formula, space group, functional, result
NiMn₃S₄ (nickel manganese sulfide), #42, r2SCAN+rVV10, mass density 3.68 g/cm³; ΔE vs. competing phases 51 meV atom⁻¹; cohesive energy of the solid 4.35 eV/atom
La₂Ir₃Si₃ (lanthanum iridium silicide), #119, DFT (PBE), mass density 10.10 g/cm³; ΔE vs. competing phases 36 meV atom⁻¹; cohesive energy of the solid 6.50 eV/atom; density of states at the Fermi energy 0.53 per eV per atom